Computed values

According to LAK, wurtzite silicon carbide (initial structure: wurtzite) (remark: doubtful: it includes the strain energy of another functional's geometry) has a structural energy difference relative to the R3m form of 4.25 meV/atom.